Computed values

tetragonal Y₂RhGa₈ [P4/mmm] | r2SCAN | field gradient Vzz (Y) -0.84 ×10²¹ V/m² | field gradient's asymmetry (Y) 0.00 | field gradient Vzz (Rh) -0.74 ×10²¹ V/m² | field gradient's asymmetry (Rh) 0.00
Na2FeIO6 [P21/c] | r2SCAN | field gradient Vzz (I) -1.00 ×10²¹ V/m² | field gradient's asymmetry (I) 0.63 | quadrupole coupling size (I) 16.6 MHz | highest NQR line (I) 4.67 MHz